{"compound": "BaNd2PtO5", "space_group": "P4/mbm", "method": "r2SCAN", "rms displacement of Ba along c at 298 K [Å]": 0.102, "root mean square atomic displacement (Ba, ⊥ c, 298 K) [Å]": 0.093, "rms displacement of Nd along c at 298 K [Å]": 0.071, "root mean square atomic displacement (Nd, ⊥ c, 298 K) [Å]": 0.063, "rms displacement of Pt along c at 298 K [Å]": 0.053, "root mean square atomic displacement (Pt, ⊥ c, 298 K) [Å]": 0.063}
{"compound": "ScPtZn", "space_group": "Cmcm", "method": "r2SCAN", "u_rms(Zn) along a at 298 K [Å]": 0.077, "√⟨u_b²⟩ of Zn at 298 K [Å]": 0.110, "rms displacement of Zn along c at 298 K [Å]": 0.086}